Calculated properties

crystal & symmetry & theory & magnetic moment per atom [μ_B/atom] \\
\hline
Ag1 Mn6 N2 Zn1 & P4/mmm, #123 & DFT-PBE & 1.01 \\